First-principles data

With rev-vdW-DF2, we obtain for Cr substituting for W in free-standing monolayer 2H-WTe₂ a q at E_F = E_VBM + E_g/2 of 0.00 e.
With r2SCAN-D4/SMD//B3LYP-D4, we obtain for the oxidation of the Ga–Sb bond in the GaSb cluster model Ga(OH)₂(H₂O)-SbH₂ by Br₂ in aqueous solution (3 further explicit waters, etchant at 1 mol/L, multistep oxidation) (remark: this method missed its lab check; no saddle was found, so a constrained structure stands in for it; includes the metal's uptake of water; the metal may hold too few waters) a free energy of the second transition state (formation of the Sb–Br bond) relative to the isolated reactants at 25 °C of -171.8 kJ mol⁻¹.
Calculations on dissolved Co in AuAl2 [Fm-3m] (rich limits set by the pure elements or spontaneous vacancies, ignoring other compounds) with optB86b-vdW on r2SCAN geometries (remark: the same calculation in r2SCAN missed its lab check) yield an equilibrium E_a for Al-vacancy-assisted diffusion from the ground-state site, Au-rich of 2.73 eV and an equilibrium activation energy for diffusion by the Al vacancy mechanism, relative to its most stable site (Al-rich limit) of 5.37 eV.
Calculations on F on O's site next to P on Si's site in ZrSiO4 [I41/amd] (charge -1, spin 1/2, about C1 symmetry, nucleus: F with 2 Zr at 2.10 to 2.18 Å, 3 O at 2.32 to 2.40 Å and 1 P at 2.40 Å, part of the defect, 2.18 Å from the atom with the most spin) with r2SCAN on HSE06 geometries (remark: this charge is never the stable one) yield a local spin population from Voronoi analysis of 0.055 electrons.